Within DFT-PBEsol, a sheet of Hf3S5Se in R3 (1 layer) is found to have a hole mass (harmonic mean over directions) of 0.234 m_e.
Within DFT (LDA), ZrSn₃S₈ in C2/m (remark: doubtful: the gap is so narrow that the bands may be inverted) is found to have a hole mass (harmonic mean over directions) of 0.561 m_e.
In2AlPAs2 in Cm was studied in DFT-PBE, where its hole mass (harmonic mean over directions) equals 0.083 m_e, its shear modulus (Hill average) equals 31.88 GPa, its Young's modulus (Hill average) equals 80.79 GPa, its Poisson's ratio (Hill average) equals 0.267 and its Vickers hardness (empirical estimate) equals 4.814 GPa.
KY2AgO4 in C2/m was studied in DFT-PBEsol, where its hole mass (harmonic mean over directions) equals 1.798 m_e, its shear modulus (Hill average) equals 29.78 GPa and its Young's modulus (Hill average) equals 81.13 GPa.
Li₂AgNbS₄ in P-42m was studied in DFT-PBEsol (remark: doubtful), where its hole mass (harmonic mean over directions) equals 1.464 m_e.
Within DFT-PBE, LuSc2TaO7 in C2221 (remark: doubtful) is found to have a hole mass (harmonic mean over directions) of 1.757 m_e.
Within WC, YScInGaN₄ in P2/m (remark: doubtful) is found to have a hole mass (harmonic mean over directions) of 0.662 m_e.
Within PBE+D3(BJ), In2GaSe3 in P1 is found to have a hole mass (harmonic mean over directions) of 0.138 m_e, a shear modulus (Hill average) of 16.06 GPa, a Young's modulus (Hill average) of 40.46 GPa and a Poisson's ratio (Hill average) of 0.259.
Within rev-vdW-DF2, a 2D sheet of α-molybdenum trioxide (layer count 1) is found to have a hole mass (harmonic mean over directions) of 1.194 m_e.
A sheet of 4H-CdI2 in P63mc (1 layer) was studied in PBEsol+D3(BJ), where its hole mass (harmonic mean over directions) equals 0.755 m_e.
Within DFT-PBE, TaV₂NbO₁₀ in Amm2 (remark: doubtful) is found to have a hole mass (harmonic mean over directions) of 1.788 m_e.
In₂GaAl₃P₆ in P31m was studied in DFT-PBEsol, where its hole mass (harmonic mean over directions) equals 0.301 m_e, its shear modulus (Hill average) equals 40.43 GPa, its Young's modulus (Hill average) equals 103.7 GPa, its highest zone-centre vibration of the computed cell equals 412.8 cm⁻¹, its energy of mixing from InAlP2 and GaAlP2 in the P3m1 structure equals -4.872 meV/atom and its Poisson's ratio (Hill average) equals 0.282.
Li2Ga2S3O in Pc was studied in DFT-PBEsol (remark: doubtful), where its hole mass (harmonic mean over directions) equals 1.701 m_e.
A 2D sheet of β-indium monoselenide (layer count 1) was studied in r²SCAN+D3(BJ), where its hole mass (harmonic mean over directions) equals 3.763 m_e.
Zr2O2TeS in P21 was studied in DFT-r2SCAN, where its hole mass (harmonic mean over directions) equals 0.661 m_e, its shear modulus (Hill average) equals 46.05 GPa, its Young's modulus (Hill average) equals 122.8 GPa, its highest zone-centre vibration of the computed cell equals 506.4 cm⁻¹, its energy of mixing from ZrOS and ZrOTe in the P213 structure equals 33.97 meV/atom and its Poisson's ratio (Hill average) equals 0.333.
Within DFT-PBE, Na3LiSb2Nb2O12 in R3 is found to have a hole mass (harmonic mean over directions) of 3.297 m_e, a shear modulus (Hill average) of 83.62 GPa, a Young's modulus (Hill average) of 206.1 GPa, an elastic constant C11 of 250.8 GPa, an elastic constant C12 of 58.66 GPa and an elastic constant C13 of 75.80 GPa.